formula; space group; system; method; result
monoclinic NpBi2Li3Se6; C2/m; -; r²SCAN; "convex hull distance ΔE_hull 4 meV per atom; E_coh 3.53 eV atom⁻¹; ρ 6.49 g/cm3; energy of formation including the spin-orbit interaction -1.062 eV atom⁻¹"
monoclinic Pd4Ni3; C2/m; -; r²SCAN; E_form 0.03 eV atom⁻¹
monoclinic PbAgSbS3; P21/c; Mössbauer hyperfine parameters of 121Sb; r²SCAN; "isomer shift at Sb nuclei (InSb standard) -5.56 mm/s; Sb quadrupole coupling constant 7.24 mm/s; EFG tensor eigenvalue V_zz for Sb -16.5 ×10²¹ V/m²; Sb-site field-gradient asymmetry parameter 0.41"
L11 AgPt; -; -; r²SCAN; "average partial charge on platinum by Bader partitioning -0.23 e; average partial charge on silver by Bader partitioning 0.23 e"